As2S2Se (space group R3m), +1% (0001) biaxial strain
functional: r2SCAN+D3(BJ)
effective mass of electrons: 0.20 m0

Ga2AlP3 (space group Cm)
functional: GFN1-xTB (tight binding)
volume per atom: 22.1 Å³/atom

Mg3Cd2ZnTe6 (space group P3m1)
functional: DFT (r2SCAN)
effective mass of electrons: 0.16 m0

antimony trisulfide (space group R-3c)
functional: hybrid DFT (HSE06)
theoretical lowest direct band-gap energy E_dir: 1.623 eV
measured: Sb2S3 (Pnma): smallest direct gap 1.72 eV (single crystal, direct, optical absorption)

GdCoPb5 (space group P4/mmm), on the lattice of GdCoIn5
functional: hybrid DFT (HSE06)
DOS within ~0.2 eV of EF: 0.312 states/eV per atom
spin polarisation in the vicinity of the Fermi level: -7.30 %
maximum spin magnetic moment on a single atom: 7.107 μ_B

MnMo5 (space group Cmmm)
functional: hybrid DFT (HSE06)
remark: not the ground state
bulk elastic modulus: 230 GPa

BaZn2Bi2 (space group P-3m1)
functional: vdW-DF-C09
DOS within ~0.2 eV of EF: 0.088 states/eV per atom

TiPt2 (space group I41/amd)
functional: MACE-MPA-0 (machine-learned potential)
lowest optical phonon frequency at Γ (imaginary shown as negative): 53.15 cm⁻¹